First-principles data

Compound; Symmetry; Case; Theory; Remark; Result
TaNbIn; #107; -; DFT-PBEsol; -; elastic Debye temperature 320.8 K
GeS2; P42/nmc; Cr substituting for Ge, 1 in 8; DFT (LDA); doubtful: the moment doesn't fit the electron count, so bands are partly filled on this k-mesh; "net spin moment of the cell 0.889 μB; largest spin moment on one atom 0.949 μB"
Na2CdSiSe3S; Cm; -; r²SCAN+D3(BJ); doubtful: it includes the strain energy of another functional's geometry; formation energy -1.0 eV/atom
B5N4P (100); #82; 9.0 Å thick film; r²SCAN+D4; -; ionization energy 5.3 eV
CaLa2Si2; #127; Ga-for-Si substitution (Ga_Si), on 1 of 12 sublattice sites; DFT-r2SCAN; -; density of states within about 0.4 eV of the Fermi level 0.516 states/eV per atom
AgCuIn2Se4; I-42m; (100) surface, 5.9 Å film; DFT-HSE06; -; ionization energy 6.0 eV
TaNb2W5; I4/mmm; Sc substituting for Ta, 1 in 4; DFT-r2SCAN; -; substitution energy 1.5 eV
BaScAuTe3; Cmcm; (110) surface, 4.2 Å film; BEEF-vdW; doubtful: the cells may differ in a second way, such as a distortion that only some of them made, so their differences needn't come from the stated change; ionization energy 4.6 eV
Hg2Zn3CdS2Se4; #1; -; DFT-PBEsol; doubtful: it relaxed to a cell whose proportions differ from the given one's by over 8%; "longitudinal speed of sound in a polycrystal 3.784 km/s; transverse speed of sound in a polycrystal 1.855 km/s; elastic Debye temperature 214.8 K"
Li12TaBi3O16; #160; -; SCAN; doubtful: it includes the strain energy of another functional's geometry; formation energy -1.9 eV/atom
Nb4VC2N3; #156; neutral missing C atom (Va_C) (next to 3 Nb and 3 V), 40-atom simulation cell; DFT-r2SCAN; -; "mean outward shift of the defect site's first shell of neighbours 0.065 Å; largest shift of a host atom 0.112 Å"
Cu3NbS2Te2; #35; Bi-for-Te substitution (Bi_Te), on 1 of 8 sublattice sites; DFT-PBEsol; -; "calculated widest gap near the Fermi level 0.798 eV; calculated gap between filled and empty levels 0.000 eV"
YScIn2N4; #12; neutral Cu interstitial (Cu_i), 32-atom simulation cell; DFT (LDA); -; "calculated widest gap near the Fermi level 0.765 eV; calculated gap between filled and empty levels 0.000 eV"
ordered Sn0.25Ge0.75Se0.875Te0.125; #8; In-for-Ge substitution (In_Ge) (site 1 of 5), on 1 of 12 sublattice sites; DFT-HSE06; doubtful: it includes the strain energy of another functional's geometry; substitution energy -0.2 eV
Zr5Ti2N7; #139; -; DFT (LDA); -; density of states within about 0.4 eV of the Fermi level 0.393 states/eV per atom
Cu2TlAlSe4; #121; Mn-for-Cu substitution (Mn_Cu), on 1 of 8 sublattice sites; DFT-r2SCAN; doubtful: the moment doesn't fit the electron count, so bands are partly filled on this k-mesh; "net spin moment of the cell 4.667 μB; largest spin moment on one atom 4.344 μB"
Ba3IrO6; #12; -; PBEsol+SOC; -; "largest spin moment on one atom 1.173 μB; largest orbital moment on one atom, in size 0.110 μB"
ordered Cd0.5Zn0.5Se0.5Te0.5 (010); #9; 17.2 Å thick film; DFT-HSE06; -; surface energy 0.3 J/m2
VOF3; -; nanosheet; BEEF-vdW; -; ionization energy 10.2 eV
CuSO4; -; Cl-for-O substitution (Cl_O) (1-fold site) in a sheet, on 1 of 16 sublattice sites; r²SCAN+D3(BJ)-ATM; "not the ground state; doubtful"; work function 6.2 eV
Pb3CdS2Se2 (11-20); #166; 4.2 Å thick film; DFT-HSE06; -; "mean distance to the nearest neighbour 2.685 Å; distance between the film's outermost nuclei 2.089 Å; shortest distance between two atoms 2.596 Å"
La2Pt4PdGa3; #21; Pb-for-Ga substitution (Pb_Ga) (8-fold site), on 1 of 9 sublattice sites; DFT-HSE06; -; density of states within about 0.4 eV of the Fermi level 0.364 states/eV per atom
Rh3Bi2S2; #166; Al-for-Rh substitution (Al_Rh), on 1 of 12 sublattice sites; PET-OMat-S (machine-learned potential); -; substitution energy 0.3 eV
InP; -; (110)-oriented film, slab thickness of about 10 Å; DFT (LDA); -; ionization energy 5.3 eV
Ru2PtNiAl4 (110); #123; 6.4 Å thick film; DFT-r2SCAN; -; surface energy 2.0 J/m2
InGaAlN3; #9; Si-for-N substitution (Si_N) (next to 1 Al, 2 Ga and 1 In), Si doping level: 4.17%; DFT-PBEsol; -; calculated gap between filled and empty levels 0.136 eV
Ca3Sn5; #63; -; HISS; -; volume 29 Å³/atom
Ca3Mg2Al (110); #123; 5.4 Å thick film; DFT-PBEsol; -; density of states within about 0.2 eV of the Fermi level 1.060 states/eV per atom
Na2NiH4; #139; Zn-for-Ni substitution (Zn_Ni), on 1 of 9 sublattice sites; rMS-RPBEl; -; density of states within about 0.4 eV of the Fermi level 0.146 states/eV per atom
La2YAg; #12; neutral missing Ag atom (v_Ag), 32-atom simulation cell; DFT-r2SCAN; -; density of states within about 0.4 eV of the Fermi level 1.156 states/eV per atom
Fe2O3; R-3c; Ni substituting for Fe, 1 in 16; DFT-r2SCAN; doubtful: the cells may be in different spin or electronic states, so their differences needn't come from the stated change; substitution energy -3.9 eV
TaMn2Ge (110); #225; 6.2 Å thick film; r²SCAN+rVV10; -; "density of states within about 0.2 eV of the Fermi level 0.493 states/eV per atom; spin polarisation near the Fermi level -7.80 %; largest spin moment on one atom 3.634 μB"